compound & space group & theory & energy of formation [eV per atom] \\
\hline
Sn6C5Ge & R3 & PET-MAD-S 1.6 (machine-learned potential) & 0.8 \\
Sb3Al3PAs5 & P3m1 & PET-OMat-S+D3(BJ) (machine-learned potential) & 0.0 \\
Ge2Sb2S5 & Cm & WC & -0.3 \\
Mg2HgS2Se & Cm & PBE & -0.9 \\